AgNbWAl9 [Fmm2] was studied in DFT (r2SCAN), where its DOS within ~0.4 eV of E_F equals 0.311 states/eV per atom. HfPt₄Se₉Te [P3m1] was studied in hybrid DFT (HSE06), where its DOS within ~0.4 eV of E_F equals 0.103 states/eV per atom.